Simulation summary

- gas-phase reaction TaCl4(dmae) → TaCl4 + dmae, dmae: 2-dimethylaminoethoxo: a collision-limit estimate on ωB97M-V//PBE0-D3(BJ) (remark: not checked against measurements; unsure, as CCSD(T) disagrees) log10 of the upper-bound first-order rate constant (s⁻¹) in the high-pressure limit at 200 °C -29.6, log10 of the upper-bound first-order rate constant (s⁻¹) in the high-pressure limit at 300 °C -20.7, log10 of the upper-bound first-order rate constant (s⁻¹) in the high-pressure limit at 400 °C -14.5
- the gas-phase dissociation GaH(NMe2)2⁻ → GaH(NMe2) + NMe2⁻: ωB97M-V//ωB97X-D3(BJ) (remark: not checked against measurements; the ion is at best metastable) D(0 K) 2.68 eV
- ruthenium [P6$_3$/mmc, no. 194], silicon on the ruthenium sublattice at the γ$_{us}$ configuration for (10$\bar{1}$0) slip by 1/3[$\bar{1}$2$\bar{1}$0]: PBEsol on r²SCAN geometries (remark: not checked against measurements) segregation energy at the site closest to the fault plane (negative = bound) -0.304 eV, segregation energy at the lowest-energy site near the fault (negative = bound) -0.729 eV
- amorphous InGaO_x (In/Ga = 1/2), O atom (bonded to 1 In and 2 Ga; 3.19 Å from the defect) at interstitial H (charge -1; as H on metal; nearest metals In at 1.8 Å, Ga at 2.1 Å, Ga at 3.1 Å, Ga at 3.4 Å and Ga at 3.7 Å): r2SCAN (remark: such values missed their lab check; a learned potential made the glass; usually not the lowest form at this charge) electric quadrupole coupling constant C_Q of the O-17 nucleus 5.43 MHz, asymmetry parameter η of the electric field gradient tensor 0.82
- clean Cu(111), RuO4 adsorbed on a full inhibitor layer of ethanethiol (bound by EtSH → C2H5S* + ½ H2; 6.1 per nm²), 1.48 nm² cell: r²SCAN+rVV10 (remark: not checked against measurements; the adsorbed precursor is ionized, so this holds only at about one per cell) molecular E$_{ads}$, negative for exothermic adsorption -1.06 eV
- reaction Mo((CH3)3CN)2(N(CH3)2)2* → Mo((CH3)3CN)2(CH3NCH2)(N(CH3)2)* + H* on Mo(110) precovered with 9.1 O per nm², 1.75 nm² cell: harmonic transition-state theory on rev-vdW-DF2 (remark: this method missed its lab check on clean surfaces' barriers; the layer rearranges into a higher form than its reference, and a lower one may exist; the barrier may be too high, as the path starts above the reactants' lowest state; may be too fast, as any rise to the separated fragments isn't counted) log₁₀ of the forward rate constant k$_f$ (s⁻¹) at 200 °C 7.9, log₁₀ of the forward rate constant k$_f$ (s⁻¹) at 300 °C 8.8, log₁₀ of the forward rate constant k$_f$ (s⁻¹) at 400 °C 9.4
- SiO$_2$(101) surface (α-cristobalite) bearing 4.9 OH/nm² as single silanols, reaction O-Zr(NMe2)3* + NH3 → O-Zr(NH2)(NMe2)2* + HNMe2 (co-reactant's ligand exchange; following O-H* + Zr(NMe2)4 → O-Zr(NMe2)3* + HNMe2; the grafted Zr is bonded to one O and one OH of the surface), 1.63 nm² cell: r²SCAN+rVV10 ZPE contribution to the surface reaction barrier E$_a$, referenced to the adsorbed reactant -0.12 eV, ZPE correction to the transition state energy, referenced to the separated reactants 0.00 eV, ΔE$_{ZPE}$ of adsorption, prior to reaction 0.13 eV
- the Σ21 (4-21)[11-2] symmetric tilt grain boundary in CsCl-type NiAl: r2SCAN shortest Al–Al interatomic distance 2.67 angstrom, min. Al-Ni interatomic distance, d$_{min}$ 2.25 angstrom, shortest Ni–Ni interatomic distance 2.40 angstrom